| Crystal | Space group | Case | Theory | Result |
|---|---|---|---|---|
| Nb2AuAl | I4/mmm | 197Au Mössbauer spectrum | r²SCAN | Mössbauer quadrupole splitting of gold -2.46 mm/s; electric field gradient (EFG) V_zz at gold nuclei -23.2 ×10²¹ V/m²; η_Q(Au) 0.00 |
| RhPd6Au | P4/mmm | 197Au Mössbauer spectrum | r²SCAN | Mössbauer quadrupole splitting of gold 0.25 mm/s; electric field gradient (EFG) V_zz at gold nuclei 2.34 ×10²¹ V/m²; η_Q(Au) 0.00 |
| CaIr3Ge2 | P6/mmm | 193Ir Mössbauer spectrum | r²SCAN | Mössbauer quadrupole splitting of iridium 1.84 mm/s; electric field gradient (EFG) V_zz at iridium nuclei 11.9 ×10²¹ V/m²; η_Q(Ir) 0.13 |
| AuSbAs2 | R3m | 197Au Mössbauer spectrum | r²SCAN | Mössbauer quadrupole splitting of gold -0.38 mm/s; electric field gradient (EFG) V_zz at gold nuclei -3.56 ×10²¹ V/m²; η_Q(Au) 0.00 |
| YZrRhIr | P4mm | 193Ir Mössbauer spectrum | r²SCAN | Mössbauer quadrupole splitting of iridium -0.31 mm/s; electric field gradient (EFG) V_zz at iridium nuclei -2.02 ×10²¹ V/m²; η_Q(Ir) 0.00 |
| MoPdAu | I4mm | 197Au Mössbauer spectrum | r²SCAN | Mössbauer quadrupole splitting of gold -0.04 mm/s; electric field gradient (EFG) V_zz at gold nuclei -0.36 ×10²¹ V/m²; η_Q(Au) 0.00 |
| Ni2Pt3Au | P4/mmm | 197Au Mössbauer spectrum | r²SCAN | Mössbauer quadrupole splitting of gold 0.05 mm/s; electric field gradient (EFG) V_zz at gold nuclei 0.45 ×10²¹ V/m²; η_Q(Au) 0.00 |
| La5AuGa4Al15 | I4mm | 197Au Mössbauer spectrum | r²SCAN | Mössbauer quadrupole splitting of gold 0.07 mm/s; electric field gradient (EFG) V_zz at gold nuclei 0.67 ×10²¹ V/m²; η_Q(Au) 0.00 |
| Sc6IrAg5 | Immm | 193Ir Mössbauer spectrum | r²SCAN | Mössbauer quadrupole splitting of iridium -0.95 mm/s; electric field gradient (EFG) V_zz at iridium nuclei -6.12 ×10²¹ V/m²; η_Q(Ir) 0.21 |
| MnPdAuZn | I-4m2 | 197Au Mössbauer spectrum | r²SCAN | Mössbauer quadrupole splitting of gold 0.47 mm/s; electric field gradient (EFG) V_zz at gold nuclei 4.41 ×10²¹ V/m²; η_Q(Au) 0.00 |
| Lu3Ir2Ge3 | Cmcm | 193Ir Mössbauer spectrum | r²SCAN | Mössbauer quadrupole splitting of iridium 4.07 mm/s; electric field gradient (EFG) V_zz at iridium nuclei 26.4 ×10²¹ V/m²; η_Q(Ir) 0.05 |
| Mg4IrAu3 | P4/mmm | 193Ir Mössbauer spectrum | r²SCAN | Mössbauer quadrupole splitting of iridium 1.40 mm/s; electric field gradient (EFG) V_zz at iridium nuclei 9.08 ×10²¹ V/m²; η_Q(Ir) 0.00 |
| PdAgAu2 | P4/mmm | 197Au Mössbauer spectrum | r²SCAN | Mössbauer quadrupole splitting of gold -0.76 mm/s; electric field gradient (EFG) V_zz at gold nuclei -6.86 ×10²¹ V/m²; η_Q(Au) 0.54 |
| CaHfNbIr2 | I-4m2 | 193Ir Mössbauer spectrum | r²SCAN | Mössbauer quadrupole splitting of iridium -3.69 mm/s; electric field gradient (EFG) V_zz at iridium nuclei -23.7 ×10²¹ V/m²; η_Q(Ir) 0.22 |
| NiAuZn3 | P2_1/m | 197Au Mössbauer spectrum | r²SCAN | Mössbauer quadrupole splitting of gold -0.52 mm/s; electric field gradient (EFG) V_zz at gold nuclei -4.66 ×10²¹ V/m²; η_Q(Au) 0.52 |
| LaAu2GaAl | I-4m2 | 197Au Mössbauer spectrum | r²SCAN | Mössbauer quadrupole splitting of gold 0.16 mm/s; electric field gradient (EFG) V_zz at gold nuclei 1.31 ×10²¹ V/m²; η_Q(Au) 0.99 |